Compound & Space group & System & Theory & Remark & Result \\
\hline
Ta5NbN6 & Cm & - & r²SCAN & - & shortest bond length from Nb to its first coordination sphere 2.179 Å; longest Nb–neighbour distance in the first coordination sphere 2.182 Å \\
V2TaNbO8 & C2/m & - & GGA-PBE & - & shortest bond length from Nb to its first coordination sphere 2.001 Å; longest Nb–neighbour distance in the first coordination sphere 2.017 Å \\
titanium niobium boride (Ti3NbB4) & Pm & - & GGA-PBE & - & shortest bond length from Nb to its first coordination sphere 2.386 Å; longest Nb–neighbour distance in the first coordination sphere 2.569 Å \\
niobium rhenium silicide (NbReSi4) & C2/m & - & GGA-PBE & - & shortest bond length from Nb to its first coordination sphere 2.644 Å; longest Nb–neighbour distance in the first coordination sphere 2.655 Å \\
TiNb5C3N3 & Cm & - & GGA-PBE & - & shortest bond length from Nb to its first coordination sphere 2.125 Å; longest Nb–neighbour distance in the first coordination sphere 2.278 Å \\
tantalum niobium oxide (TaNbO5) & Pm & - & GGA-PBE & - & shortest bond length from Nb to its first coordination sphere 1.875 Å; longest Nb–neighbour distance in the first coordination sphere 2.282 Å \\
Nb2AsP & Cm & - & r²SCAN & - & shortest bond length from Nb to its first coordination sphere 2.528 Å; longest Nb–neighbour distance in the first coordination sphere 2.635 Å \\
barium titanium niobium oxide (Ba2TiNbO6) & P4/mmm & -2% biaxial strain in the (001) plane & GGA-PBE & doubtful & shortest bond length from Nb to its first coordination sphere 1.997 Å; longest Nb–neighbour distance in the first coordination sphere 2.060 Å \\
niobium platinum sulfide (NbPtS4) & P2/m & - & PBE+D3(BJ) & - & shortest bond length from Nb to its first coordination sphere 2.441 Å; longest Nb–neighbour distance in the first coordination sphere 2.486 Å \\
Nb2CN & Pm & -3% biaxial strain in the (100) plane, other dimensions held & r²SCAN & doubtful: the k-mesh, or the interpolation on it, may be too coarse & shortest bond length from Nb to its first coordination sphere 2.102 Å \\
hafnium niobium carbide (Hf3Nb3C5) & Cm & - & GGA-PBE & - & shortest bond length from Nb to its first coordination sphere 2.105 Å; longest Nb–neighbour distance in the first coordination sphere 2.319 Å \\
Ti2NbVN4 & C2/m & - & r²SCAN & - & shortest bond length from Nb to its first coordination sphere 2.144 Å; longest Nb–neighbour distance in the first coordination sphere 2.168 Å \\